According to B1WC, orthorhombic silver(I) dicyanamide (space group Pnma, no. 62) (biaxially strained by +2% in the (001) plane) has a calculated band gap of 4.9 eV.
At the DD-r2SCANH level, MgH4O2Br2 (space group C2/m) shows a calculated lowest direct band-gap energy E_dir of 7.847 eV.
At the PBEsol+DMFT level, trigonal CV2 (space group P-3m1, no. 164) shows a maximum PM-phase persistent d-shell moment of 0.102 μB, a max. instantaneous d moment of 1.770 μB and a m*/m_band of 1.206.
According to r²SCAN, monoclinic CdSnS2 (space group C2/m, no. 12) has a lowest optical phonon frequency at Γ (imaginary shown as negative) of 29.80 1/cm.
According to GGA-PBEsol, CrB-type molybdenum monoboride has a lowest optical phonon frequency at Γ (imaginary shown as negative) of 205.0 1/cm.
At the HSE level, monoclinic BeZn3Se4 (space group Pm, no. 6) ((010) plane strained biaxially by +2.4%, remaining dimensions unchanged) shows a calculated band gap of 2.6 eV.
According to GGA-PBEsol, tetragonal VW2TiSi8 (space group P4/mmm, no. 123) has a lowest optical phonon frequency at Γ (imaginary shown as negative) of 89.12 1/cm, a phonon-limited in-plane resistivity ρ_ab at room temperature of 14.86 μΩ·cm, a c-axis electron-phonon resistivity at room temperature of 39.07 μΩ·cm, an electron-phonon coupling constant λ of 0.246 and a 300 K electron mean free path of 10.79 nm.
According to GGA-PBEsol, monoclinic Zr2CoSi2 (space group C2/m, no. 12) (uniaxial [010] strain of +0.8%) has a lowest optical phonon frequency at Γ (imaginary shown as negative) of 120.4 1/cm.
At the GGA-PBEsol level, Mg2Cd3Se5 (space group I-4m2) (+1% biaxial strain in the (001) plane) (remark: without LO-TO splitting) shows a highest Γ-point phonon frequency of 303 1/cm.
According to LC-ωPBE+SOC, cubic Y2O3 (space group Ia-3) has a calculated lowest direct band-gap energy E_dir of 10.99 eV. Measurements on Y2O3 (Ia-3) find a band gap of 5.6 eV (cubic).
At the HISS level, Cu2SnGeO6 (space group Pmm2) (remark: not the ground state) shows a net spin moment of 0.2 μB per atom.
At the GGA-PBEsol level, monoclinic ordered In0.5Ga0.5Sb (space group Cm, no. 8) shows a Debye temperature from elastic constants of 215.0 K.
According to PBEsol0+SOC, Sr2SnTe3Se (space group Ama2) has a calculated band gap of 2.4 eV.
According to HSE06+D3(BJ), InAl3Te4 (space group P63mc) has a calculated lowest direct band-gap energy E_dir of 2.068 eV, a directionally averaged hole effective mass (harmonic mean) of 0.305 mₑ, a Hill-averaged shear modulus G_H of 19.36 GPa, a polycrystalline Young's modulus (Hill) of 47.94 GPa, an elastic constant C11 of 75.64 GPa and an elastic constant C12 of 21.85 GPa.
At the rMS-RPBEl level, tetragonal ordered Cd0.5Zn0.5GeBi2 (space group I-4, no. 82) (biaxially strained by -4.5% in the (001) plane) shows a calculated band gap of 0.0 eV.
At the LDA level, CsTiO6Br (space group P312) (on the lattice of CsTiO6I) (remark: doubtful) shows an average high-frequency dielectric constant of 4.265 and a directionally averaged long-wavelength refractive index of 2.065.
At the r²SCAN level, hexagonal Y3LiAl3Ge2 (space group P-62m, no. 189) shows a mass density of 4.612 g/cm³, a mean distance to the closest neighbouring atom of 2.753 Å, an a-axis lattice constant of 7.005 Å, a cell length c of 4.236 Å and a mean Li-site bond distance (CN = 9) of 2.749 Å.
According to SevenNet-l3i5 (machine-learned potential), orthorhombic TaWTi2Si4 (space group Pmm2, no. 25) has a Hill-averaged shear modulus G_H of 62.77 GPa, a polycrystalline Young's modulus (Hill) of 165.4 GPa, an isotropic Poisson ratio (VRH) of 0.318, an aggregate compressional wave velocity V_P of 5.485 km/s, a shear sound speed (polycrystalline) of 2.835 km/s and a Debye temperature from elastic constants of 381.3 K.
At the GGA-PBEsol level, cubic CsLiSeO4 (space group F-43m, no. 216) shows an atomic volume of 19 Å³ per atom.
At the r²SCAN level, rhombohedral RbCrSe2 (space group R3m, no. 160) shows a largest single-site spin moment (m_max) of 3.137 μB.
According to r²SCAN, monoclinic BaMg2SbBi (space group Cm, no. 8) has an a-axis lattice constant of 8.372 Å, a b of 4.840 Å, a cell length c of 8.247 Å, a mass density of 5.135 g/cm³, a mean distance to the closest neighbouring atom of 3.042 Å and an average distance from Ba to its 6 nearest neighbors of 3.558 Å.
According to r²SCAN, orthorhombic WRu2Ag (space group Cmcm, no. 63) has a calculated band gap of 0.0 eV.
At the GGA-PBEsol level, rhombohedral ordered Mg0.5Zn0.5Se0.75Te0.25 (space group R3m, no. 160) (remark: without LO-TO splitting) shows a highest Γ-point phonon frequency of 311 1/cm.
According to r²SCAN, CuPt-type GaAs0.5Sb0.5 (biaxially strained by -1.5% in the (0001) plane) has a strain along the (0001) plane normal of 0.668 %.